Simulation summary

Calculations on GeHfO3 (Pm-3m, No. 221) with HSE06 yield a calculated band gap of 2.64 eV. With WC, we obtain for Ba2SrScO6 (Fm-3m, No. 225) (at a pressure of 2 GPa) a calculated band gap of 0.00 eV. With MN15-L, we obtain for VSi2C3 (Cmc21, No. 36) (Cmc21 ordered phase, 44% dissimilar pairs) a calculated band gap of 0.00 eV. Calculations on Ca7Bi3O2 (I4/mmm, No. 139) (ε_biax = +1.6% in the (001) plane) with MS-PBEl yield a calculated band gap of 0.00 eV.